DFT results

transition-state theory on HSE06-D3(BJ)//r²SCAN+rVV10 predicts that the reaction [C4H9O3P]H* + Mo(NtBu)2(NMe2)2 → [C4H9O3P]Mo(NtBu)2(NMe2)* + HNMe2 (Mo(NtBu)2(NMe2)2 = bis(tert-butylimido)bis(dimethylamido)molybdenum) at a full inhibitor layer of butylphosphonic acid (bound by BuPO3H2 + OH* → PC4H10O3* + H2O; 3.4 per nm²) on a-SiO2 with a surface OH coverage of 4.1 per nm² (1.45 nm² surface unit cell, gas-phase pressure of 10 Pa) (remark: not checked against measurements; from a constrained structure, not a true saddle; one patch of a glass that a learned potential made; the slab has a lower form; with estimated vibrations) has a log10 k_fwd (k_fwd in s⁻¹, adsorbed reactant) at 250 °C of 7.9 and a log10 of the reactive sticking probability at 250 °C of -5.3.